Simulation summary

GGA-PBE predicts that ZrSSe (R3m) (on the lattice of MoSSe) has a density of electronic states g(E) within roughly 0.2 eV on either side of the Fermi level of 0.716 states/eV per atom and a Fermi-surface average of vF of 2.487 10⁵ m/s.

GGA-PBEsol gives tetragonal ordered ZrSi0.5Ge0.5O4 (I-4, no. 82) a V/N of 10.1 A^3/atom.

PET-OMat-S (machine-learned potential) predicts that orthorhombic TiCr2NbO8 (Cmmm, no. 65) has a lowest optical phonon frequency at Γ (imaginary shown as negative) of -150.4 cm-1.

GGA-PBE predicts that BaCu (Pm-3m) has a density of electronic states g(E) within roughly 0.2 eV on either side of the Fermi level of 0.966 states/eV per atom, a Fermi-surface average of vF of 5.103 10⁵ m/s and a structural energy difference relative to the P63/mmc form of 141.2 meV/atom.

PET-MAD-S 1.6 (machine-learned potential) gives rhombohedral Zr2CN (R-3m, no. 166) (+0.5% (0001) biaxial strain) a total energy per atom referenced to zero strain of 0.875 meV/atom and an average in-plane stress (σxx + σyy)/2 (tensile > 0) of 2.229 GPa.

GGA-PBE gives Zn2SeTe (P-6m2) a calculated density of 6.398 g/cc, a mean nearest-neighbour distance of 2.765 Å, an a-axis length of 3.931 Å, a length of lattice vector c of 6.543 Å and an average Zn-site bond length (7 nearest neighbors) of 2.834 Å.

HSE06@PBE predicts that rock-salt lithium hydride has a calculated lowest direct band-gap energy E_dir of 3.985 eV.

MACE-MPA-0 (machine-learned potential) gives orthorhombic Ba2SrZr3O9 (Pmm2, no. 25) a lowest optical phonon frequency at Γ (imaginary shown as negative) of 51.43 cm-1.

PBE+U gives hexagonal Ba3FeIr2O9 (P63/mmc, no. 194) a total magnetic moment per atom of 0.00 μB/atom.

GGA-PBEsol predicts that PtAgCu2 (C2/m) has a calculated energy band gap of 0.00 eV.

SCAN predicts that BaSrZrGeO6 (F-43m) (remark: doubtful) has a conduction-band effective mass of 0.43 m_0.

r2SCAN+rVV10 predicts that trigonal ordered WS1.5Te0.5 (P3m1, no. 156) has a calculated energy band gap of 0.55 eV.

GGA-PBE predicts that orthorhombic ordered Sc0.5Al0.5N (Pmmn, no. 59) has a V/N of 10.0 A^3/atom.

PBE+D3(BJ) gives trigonal ordered MoS0.5Se1.5 (P3m1, no. 156) an E_f of -0.75 eV/atom.

MACE-MPA-0 (machine-learned potential) predicts that Ba4Se3O (Pm-3m) has a longitudinal sound speed in the polycrystalline material of 3.915 km s⁻¹, a shear sound speed (polycrystalline) of 2.259 km s⁻¹ and an elastic-constant Debye temperature TD of 230.2 K.

LDA gives rock-salt HfC (Fm-3m) a density of electronic states g(E) within roughly 0.2 eV on either side of the Fermi level of 0.145 states/eV per atom.